We ran r²SCAN+rVV10 on a shorted ferroelectric capacitor of (001)-oriented ZrO2 (space group Pca2_1) with NiO2-terminated LaNiO3(001) electrodes (8 cation planes, electrodes of cubic perovskite LaNiO3 strained to the film lattice, abrupt interfaces and one polar domain, P referenced to centrosymmetric cubic fluorite) (remark: not checked against measurements; the electrode is strained by up to 5.7%; an electrode reconstructed; sensitive to spin; carriers spilled into the film in r2SCAN+rVV10, so barriers and fields reflect a pinned band edge, not the interface) and found that its electric displacement field (D) at the film midplane is 50.9 μC/cm2.